First-principles data

amorphous In-Ga-Zn oxide (In:Ga:Zn = 1:2:1), O atom (bonded to 2 In and 1 Ga; 3.31 Å from the defect) at interstitial H (charge +1; as a hydroxyl; nearest metals In at 2.6 Å, Zn at 2.7 Å, In at 2.8 Å, Zn at 2.9 Å and In at 3.0 Å) by r2SCAN meta-GGA (remark: such values missed their lab check; a learned potential made the glass) -> electric quadrupole coupling constant C_Q of the O-17 nucleus 5.48 MHz, η (EFG) 0.59
amorphous multicomponent oxide with In, Ga and Zn cations in a mole ratio of 3:1:2, O atom (bonded to 2 In and 2 Zn; 3.30 Å from the defect) at an O vacancy (charge 0; the missing O was bonded to 1 In and 2 Zn; nearest metals Zn at 1.7 Å, Zn at 1.8 Å, In at 1.8 Å, In at 3.2 Å and Ga at 3.5 Å) by HSE06 on r2SCAN geometries (remark: such values missed their lab check; a learned potential made the glass) -> electric quadrupole coupling constant C_Q of the O-17 nucleus 2.75 MHz
amorphous In-Ga-Zn oxide (In:Ga:Zn = 1:3:6), O atom (bonded to 2 Ga and 1 Zn; 2.63 Å from the defect) at an O vacancy holding one H (charge -1; as H on metal; the missing O was bonded to 1 Ga and 3 Zn; nearest metals Zn at 1.5 Å, Ga at 1.7 Å, Zn at 2.0 Å, Zn at 2.3 Å and Ga at 3.5 Å) by HSE06 on r2SCAN geometries (remark: such values missed their lab check; a learned potential made the glass; metals trap two of the electrons, and in HSE06 such forms are almost never as stable as charge +1) -> electric quadrupole coupling constant C_Q of the O-17 nucleus 5.87 MHz
amorphous multicomponent oxide with In, Ga and Zn cations in a mole ratio of 1:4:1, O atom (bonded to 2 In and 1 Ga at 1.89 to 2.16 Å), quenched, defect-free, sample ID 4 by r2SCAN meta-GGA (remark: such values missed their lab check; a learned potential made the glass) -> electric quadrupole coupling constant C_Q of the O-17 nucleus 5.09 MHz, η (EFG) 0.70